DFT results

reaction Ru(cymene)(chd)* + O* → Ru(cyclo[C(C(CH3)2)CHCHC(CH3)CHCH])(chd)* + OH* on Ru(0001) precovered with 7.5 O per nm², 1.59 nm² cell, chd: 1,3-cyclohexadiene, cymene: p-cymene by rev-vdW-DF2 (remark: this method missed its lab check on clean surfaces' barriers; includes a transfer of charge that depends on the cell, and is probably overstated) -> barrier height from the separately adsorbed reactants 0.85 eV
Ir(CH₂CHCH₂)₃* + H* → Ir(CH₂CHCH₂)₂* + CH₃CHCH₂* on Ir(211) predosed to 5.5 H per nm², periodic surface cell of 1.82 square nanometres by optB88-vdW//rev-vdW-DF2 (remark: the same calculation in rev-vdW-DF2 missed its lab check on clean surfaces' barriers; only an estimate, as no saddle converged) -> barrier height from the separately adsorbed reactants 1.23 eV
reaction Rh(C2H4)2(Cp)* + O* → Rh(C2H4)2* + cyclo[CH(O)CHCHCHCH]* on Rh(111) precovered with 10.2 O per nm², periodic surface cell of 1.57 square nanometres by r2SCAN+rVV10//rev-vdW-DF2 (remark: the same calculation in rev-vdW-DF2 missed its lab check on clean surfaces' barriers; includes a transfer of charge that depends on the cell, and is probably overstated; the energy of spin polarization is rev-vdW-DF2's; only an estimate, as no saddle converged; the slab's lower magnetic state isn't used) -> barrier height from the separately adsorbed reactants 1.54 eV